DFT results

With optB88-vdW//rev-vdW-DF2, we obtain for the reaction Sc(Me-amd)Cp2* → ScCp2* + Me-amd* on Al/Sc-terminated Al3Sc(111) precovered with 2.0 (Cp) per nm² (2.03 nm² cell, Me-amd: N,N'-dimethylacetamidinate) (remark: the same calculation in rev-vdW-DF2 missed its lab check on clean surfaces' barriers; the barrier may be too high, as the path starts above the reactants' lowest state; the layer rearranges into a higher form than its reference, and a lower one may exist; DFT didn't follow the whole path) an Ea from the adsorbed reactant of 2.64 eV and a transition-state energy relative to the gas-phase reactant of 1.33 eV.
With RPBE//rev-vdW-DF2, we obtain for CO loss from adsorbed Rh(hfac)(CO)2, Rh(hfac)(CO)2* → Rh(hfac)(CO)* + CO*, on Rh(111) at an Zn precoverage of 15.9 nm⁻² (1.57 nm² cell, hfac: hexafluoroacetylacetonate) (remark: the barrier may be too high, as the path starts above the reactants' lowest state; the reactant is unbound in this method, so this means little) an Ea from the adsorbed reactant of 0.27 eV.
With RPBE//rev-vdW-DF2, we obtain for the reaction Zr(N(CH3)2)3* → Zr(N(CH3)2)2* + N(CH3)2* on Al-terminated D023-ZrAl3(110) an Ea from the adsorbed reactant of 0.95 eV.
Calculations on the reaction Mo(CH2CHCH2)Cp(CO)2* → Mo(cyclo[CCHCHCHCH])(CH2CHCH2)(CO)2* + H* on Mo(321) with r2SCAN+rVV10//rev-vdW-DF2 (remark: the same calculation in rev-vdW-DF2 missed its lab check; an adsorbate's ring lies on the surface, and has nearly left its metal) yield an Ea from the adsorbed reactant of 0.95 eV.
Calculations on the decomposition of Al(CH3)2Cl* to Al(CH3)Cl* + CH3* on the (110) face of RhAl terminated by both aluminum and rhodium and carrying 15.8 Al adatoms per square nanometer (slab cell with a surface area of 1.01 nm²) with rev-vdW-DF2 (remark: this method missed its lab check on clean surfaces' barriers; the surface itself rearranges) yield an Ea from the adsorbed reactant of 0.02 eV, a transition-state energy relative to the gas-phase reactant of -1.29 eV and a change in transition-state energy from the clean surface, with both energies relative to the gas of 0.32 eV.
Calculations on the reaction AlFI* → AlF* + I* on Al-terminated Ni2Al3(10-11) with rev-vdW-DF2 (remark: this method missed its lab check) yield an Ea from the adsorbed reactant of 0.27 eV.
With RPBE//rev-vdW-DF2, we obtain for the reaction Al(hfac)Cl2* → Al(hfac)Cl* + Cl* on Al/Cu-terminated η2-CuAl(001) (axes b < c < a) (hfac: hexafluoroacetylacetonate) an Ea from the adsorbed reactant of 0.04 eV and a transition-state energy relative to the gas-phase reactant of -1.06 eV.
Calculations on the reaction Al(C2H5)3* → Al(C2H5)2* + C2H5* on Al-terminated γ-TiAl(110) precovered with 2.9 CH3CH(CH3)O per nm² (slab cell with a surface area of 1.37 nm²) with rev-vdW-DF2 (remark: this method missed its lab check on clean surfaces' barriers; it may split as it lands; the saddle has no imaginary mode on a rigid slab) yield an Ea from the adsorbed reactant of 0.14 eV.
With RPBE//rev-vdW-DF2, we obtain for dissociation of adsorbed cyclo[C(CH3)(SiI2)CHCHCHCH] into adsorbed MeCp and adsorbed SiI2 on Si-terminated HfSi(210), with axes b < c < a an Ea from the adsorbed reactant of 0.72 eV.
With rev-vdW-DF2, we obtain for C2H2* → CHC* + H*, Al/Cu-terminated θ-CuAl2(101) (remark: this method missed its lab check) an Ea from the adsorbed reactant of 1.78 eV and a transition-state energy relative to the gas-phase reactant of -0.23 eV.
With r2SCAN+rVV10//rev-vdW-DF2, we obtain for the surface reaction CH3CH2OH(ads) → CH2CH2OH(ads) + H(ads) on Cp-covered Ru(0001) (1.9 Cp nm⁻²) (slab cell with a surface area of 1.59 nm²) (remark: the same calculation in rev-vdW-DF2 missed its lab check on clean surfaces' barriers) an Ea from the adsorbed reactant of 0.70 eV and a transition-state energy relative to the separately adsorbed products of 1.05 eV.
Calculations on HCHO* → HCO* + H* on Ir(111) already carrying 7.8 × 10¹⁴ CO/cm² (slab cell with a surface area of 1.03 nm²) with optB88-vdW//rev-vdW-DF2 (remark: the same calculation in rev-vdW-DF2 missed its lab check on clean surfaces' barriers; the layer rearranges into a higher form than its reference, and a lower one may exist; the saddle is mainly another motion than the bond's breaking) yield an Ea from the adsorbed reactant of 0.22 eV and a transition-state energy relative to the separately adsorbed products of 0.74 eV.
Calculations on AlH2(N(CH3)3)* → AlH(N(CH3)3)* + H* on Pt(111) with r2SCAN+rVV10//rev-vdW-DF2 (remark: the same calculation in rev-vdW-DF2 missed its lab check; a pose with a barely broken bond is lower; the path may rise further; only an estimate, as no saddle converged) yield an Ea from the adsorbed reactant of 0.14 eV.
Calculations on the elementary step CCC* → C2* + C* on CoSi2(110) with mixed Co/Si termination with RPBE//rev-vdW-DF2 yield an Ea from the adsorbed reactant of 1.89 eV.
With optB88-vdW//rev-vdW-DF2, we obtain for Br transfer from adsorbed SiH2Br2 to the Mo/Si-terminated tetragonal MoSi2(110) surface to give SiH2Br* and Br* (remark: the same calculation in rev-vdW-DF2 missed its lab check; it probably has a faster way to split; the saddle is mainly another motion than the bond's breaking) an Ea from the adsorbed reactant of 0.20 eV and a transition-state energy relative to the gas-phase reactant of -1.84 eV.
With r2SCAN+rVV10//rev-vdW-DF2, we obtain for surface CHCHC splitting into CHC and CH, all adsorbed, on Ru/Si-terminated CsCl-type RuSi(110) precovered with 14.4 Si per nm² (slab cell with a surface area of 0.97 nm²) (remark: the same calculation in rev-vdW-DF2 missed its lab check on clean surfaces' barriers; the barrier may be far too high, as the path may not begin at the reactant's lowest pose; the surface itself rearranges) an Ea from the adsorbed reactant of 2.20 eV and a change in transition-state energy from the clean surface, with both energies relative to the gas of 0.33 eV.
Calculations on the splitting of surface-bound SiH3N(CH3)2 into surface-bound SiH2N(CH3)2 and H on the Ni/Si-terminated (111) face of NiSi already carrying 2.6 PF3 adsorbates per square nanometer (slab cell with a surface area of 1.16 nm²) with RPBE//rev-vdW-DF2 (remark: the layer rearranges into a higher form than its reference, and a lower one may exist; an adsorbed state may be short-lived; the saddle has no imaginary mode on a rigid slab; the reactant is unbound in this method, so this means little) yield an Ea from the adsorbed reactant of 0.60 eV.
With RPBE//rev-vdW-DF2, we obtain for C2H4* → CH2CH* + H* on the Al-terminated NiAl(100) surface an Ea from the adsorbed reactant of 1.42 eV and a transition-state energy relative to the gas-phase reactant of 0.17 eV.
Calculations on the reaction Hf(N(CH3)2)3(NH2)* → Hf(HN(CH3)2)(N(CH3)2)2(NH)* on Hf/N-terminated HfN(100) with rev-vdW-DF2 (remark: this method missed its lab check) yield an Ea from the adsorbed reactant of 1.48 eV.
Calculations on the reaction cyclo[CH2CH2CH2CH2CH]* → cyclo[CH2CH2CH2CHCH]* + H* on Si-terminated Mo5Si3(110) with optB88-vdW//rev-vdW-DF2 (remark: the same calculation in rev-vdW-DF2 missed its lab check) yield an Ea from the adsorbed reactant of 1.04 eV.
Calculations on the reaction SiH3Cl* → SiH3* + Cl* on Si-terminated PtSi(011) (axes b < a < c) precovered with 3.8 CH2CHCH2 per nm² (slab cell with a surface area of 1.58 nm²) with r2SCAN+rVV10//rev-vdW-DF2 (remark: the same calculation in rev-vdW-DF2 missed its lab check on clean surfaces' barriers; the barrier may be too high, as the path starts above the reactants' lowest state) yield an Ea from the adsorbed reactant of 1.23 eV, a transition-state energy relative to the separately adsorbed products of 1.95 eV, a transition-state energy relative to the gas-phase reactant of 0.85 eV and a change in transition-state energy from the clean surface, with both energies relative to the gas of 0.78 eV.
Calculations on the reaction Ti(CH3CH(CH3)O)4* → Ti(CH3CH(CH3)O)3* + CH3CH(CH3)O* on Si-terminated C54-TiSi2(111) precovered with 8.8 Si per nm² (slab cell with a surface area of 1.82 nm²) with rev-vdW-DF2 (remark: this method missed its lab check on clean surfaces' barriers; the search may have missed a lower arrangement of the layer; the path may rise further; only an estimate, as no saddle converged) yield an Ea from the adsorbed reactant of 0.38 eV and a transition-state energy relative to the gas-phase reactant of -1.38 eV.
Calculations on the dissociation of SiH3CH3* into CH3* and SiH3* on the Si-terminated NbSi2(10-12) slab precovered by CH3O at 7.8 per nm² (slab cell with a surface area of 1.53 nm²) with RPBE//rev-vdW-DF2 (remark: the surface itself rearranges; an adsorbed state may be short-lived; the layer rearranges into a higher form than its reference, and a lower one may exist; only an estimate, as no saddle converged; the reactant is unbound in this method, so this means little) yield an Ea from the adsorbed reactant of 3.52 eV.
With r2SCAN+rVV10//rev-vdW-DF2, we obtain for Ta(N(CH3)2)5(NH3)* → Ta(N(CH3)2)4(NH3)* + N(CH3)2* over N-terminated ε-TaN(10-11) (remark: the same calculation in rev-vdW-DF2 missed its lab check) an Ea from the adsorbed reactant of 0.02 eV.
With r2SCAN+rVV10//rev-vdW-DF2, we obtain for the Si2Cl6* → 2SiCl3* step on Si-terminated NiSi2(111) + 15.6 Ni/nm² (slab cell with a surface area of 1.15 nm²) (remark: the same calculation in rev-vdW-DF2 missed its lab check on clean surfaces' barriers; only an estimate, as no saddle converged; further bonds break past the saddle) an Ea from the adsorbed reactant of 0.24 eV, a transition-state energy relative to the separately adsorbed products of 2.80 eV and a transition-state energy relative to the gas-phase reactant of -1.06 eV.
With r2SCAN+rVV10//rev-vdW-DF2, we obtain for the O-loss step HCO* → CH* + O* on the ScSi(010) slab (Sc/Si-terminated, bulk cell edges c < a < b) (remark: the same calculation in rev-vdW-DF2 missed its lab check) an Ea from the adsorbed reactant of 0.82 eV.